Simulation summary

| Formula | Case | Functional | Remark | Result |
|---|---|---|---|---|
| HfSTe | ultrathin sheet, bilayer, 180° twist, Te on top of Hf | LDA | - | average DOS within approximately ±0.2 eV of the Fermi level 0.260 states/eV per atom; bilayer binding energy 0.169 J/m^2 |
| Tl2PbGeTe2 | ultrathin sheet, bilayer, 180° twist, Te on top of Tl | PBE+D3(BJ) | - | average DOS within approximately ±0.2 eV of the Fermi level 0.099 states/eV per atom; bilayer binding energy 0.382 J/m^2 |
| NbSeTe | sheet, two layers, parallel, Se over Te | LDA | - | average DOS within approximately ±0.2 eV of the Fermi level 1.047 states/eV per atom |
| NiSO | ultrathin sheet, bilayer, 180° twist, O on top of Ni | LDA | - | average DOS within approximately ±0.2 eV of the Fermi level 0.393 states/eV per atom |
| TaS2 | sheet, two layers, parallel, S over a hollow | optB86b-vdW | - | average DOS within approximately ±0.2 eV of the Fermi level 0.743 states/eV per atom |
| Ce2TeI2 | ultrathin sheet | GGA-PBEsol | - | average DOS within approximately ±0.2 eV of the Fermi level 2.842 states/eV per atom; spin polarisation near the Fermi level 81.95 %; maximum atom-resolved spin moment 1.028 μ_B |
| ZrSeTe | sheet, two layers, turned 180°, Se over Te | LDA | - | average DOS within approximately ±0.2 eV of the Fermi level 0.251 states/eV per atom |
| MgSiS3 | ultrathin sheet, parallel-stacked bilayer, S on top of Si | rev-vdW-DF2 | - | average DOS within approximately ±0.2 eV of the Fermi level 0.326 states/eV per atom; bilayer binding energy 0.429 J/m^2 |
| GeSe2 | sheet, two layers, turned 180°, Se over Se | LDA (VWN)+SOC | - | average DOS within approximately ±0.2 eV of the Fermi level 0.337 states/eV per atom |
| NbNI | ultrathin sheet, bilayer, parallel stacking, I over I | PBE+D3(BJ) | - | average DOS within approximately ±0.2 eV of the Fermi level 0.570 states/eV per atom; bilayer binding energy 0.386 J/m^2 |
| VS2 | sheet, two layers, parallel, S over V | GGA-PBEsol | - | average DOS within approximately ±0.2 eV of the Fermi level 0.720 states/eV per atom |
| PbGeSe2Te | ultrathin sheet | LDA | - | average DOS within approximately ±0.2 eV of the Fermi level 0.802 states/eV per atom |
| TiSSe | ultrathin sheet, parallel-stacked bilayer, Se on top of Ti | LDA | - | average DOS within approximately ±0.2 eV of the Fermi level 0.264 states/eV per atom |
| TiZrBr2 | ultrathin sheet, bilayer, parallel stacking, Br over Br | PBE+D3(BJ) | - | average DOS within approximately ±0.2 eV of the Fermi level 0.599 states/eV per atom; bilayer binding energy 0.294 J/m^2 |
| TiTe2 | ultrathin sheet, bilayer, 180° twist, Te above subsurface Te | LDA | - | average DOS within approximately ±0.2 eV of the Fermi level 0.497 states/eV per atom; bilayer binding energy 0.264 J/m^2 |
| Bi3N4 | ultrathin sheet, bilayer, 180° twist, N on top of Bi | LDA | - | average DOS within approximately ±0.2 eV of the Fermi level 0.562 states/eV per atom; bilayer binding energy 0.990 J/m^2 |
| Pt3Se4Te2 | ultrathin sheet, bilayer, 180° twist, Se on top of Te | PBE+D3(BJ) | doubtful | average DOS within approximately ±0.2 eV of the Fermi level 0.270 states/eV per atom |
| NbS2 | ultrathin sheet, bilayer, parallel stacking, S over S | PBE+D3(BJ) | - | average DOS within approximately ±0.2 eV of the Fermi level 0.837 states/eV per atom; bilayer binding energy 0.384 J/m^2 |
| CdSiSeTe2 | sheet, two layers, turned 180°, Te over Si | rev-vdW-DF2 | doubtful | average DOS within approximately ±0.2 eV of the Fermi level 0.385 states/eV per atom |
| VTe2 | sheet, two layers, parallel, Te over a hollow | rev-vdW-DF2 | doubtful | average DOS within approximately ±0.2 eV of the Fermi level 0.324 states/eV per atom; spin polarisation near the Fermi level -23.11 % |
| VSSe | ultrathin sheet, 2L, θ = 180°, Se atop Se | LDA (VWN) | - | average DOS within approximately ±0.2 eV of the Fermi level 0.849 states/eV per atom; maximum atom-resolved spin moment 0.000 μ_B |
| NbSSe | ultrathin sheet | r²SCAN | - | average DOS within approximately ±0.2 eV of the Fermi level 0.886 states/eV per atom |
| IrO2 | ultrathin sheet, 2L, θ = 180°, O atop O | r2SCAN+rVV10 | - | average DOS within approximately ±0.2 eV of the Fermi level 0.805 states/eV per atom |
| TaSTe | sheet, two layers, turned 180°, S over Te | LDA | - | average DOS within approximately ±0.2 eV of the Fermi level 0.709 states/eV per atom |
| TaSe2 | ultrathin sheet, bilayer, parallel stacking, Se over Se | LDA | - | average DOS within approximately ±0.2 eV of the Fermi level 0.817 states/eV per atom |
| GeSb2S4 | ultrathin sheet, untwisted bilayer, S over a subsurface S site of the other layer | rev-vdW-DF2 | - | average DOS within approximately ±0.2 eV of the Fermi level 0.128 states/eV per atom; bilayer binding energy 0.326 J/m^2 |
| InAuSe2 | ultrathin sheet, bilayer, 180° twist, Au on top of In | PBE+D3 | - | average DOS within approximately ±0.2 eV of the Fermi level 0.134 states/eV per atom |
| NbOS | sheet, two layers, turned 180°, O over S | r²SCAN | - | average DOS within approximately ±0.2 eV of the Fermi level 1.187 states/eV per atom |
| TiSe2 | ultrathin sheet, parallel-stacked bilayer, Se on top of Ti | LDA | - | average DOS within approximately ±0.2 eV of the Fermi level 0.299 states/eV per atom |
| SnSeTe | sheet, two layers, parallel, Te over Se | GGA-PBE | - | average DOS within approximately ±0.2 eV of the Fermi level 0.382 states/eV per atom |
| SiTe2 | sheet | PBE+D3(BJ) | - | average DOS within approximately ±0.2 eV of the Fermi level 0.444 states/eV per atom |
| In2Te3 | ultrathin sheet | LDA | - | average DOS within approximately ±0.2 eV of the Fermi level 0.415 states/eV per atom |